the relaxation of a second structure type (r2SCAN) predicts that wurtzite copper(I) iodide has a calculated Kohn–Sham gap of the rocksalt phase of 0.00 eV.
the relaxation of a second structure type (r2SCAN+rVV10) gives wurtzite aluminum nitride in P63mc, No. 186 a calculated Kohn–Sham gap of the rocksalt phase of 5.53 eV.